When a surface O atom (bonded to 2 Hf, and to Si of the adsorbate; 1.2 Å below the adsorbate-free surface's top heavy atom) beside reacted Si2Cl6 (split into Cl4Si2 (on O) and 2 × Cl (on Hf)) on hydroxyl-terminated monoclinic HfO2 (-111) (terminal OH: 2.3 nm⁻², bridging OH: 2.3 nm⁻², H2O: 2.3 nm⁻²) (areal coverage of 0.76 per square nanometer) is calculated with r2SCAN ΔSCF on r2SCAN+rVV10 geometries (remark: its lab check passed, but had no case like this; other products may be lower), the O 1s binding energy (referenced to the vacuum level of the adsorbate-free surface, calibrated to one measured line) is 535.87 eV, the O 1s binding energy shift relative to the substrate peak is 1.13 eV, the O 1s XPS shift due to initial-state effects, measured from the substrate's own peak is 0.78 eV and the ΔBE_final(O 1s) vs. substrate peak is 0.35 eV.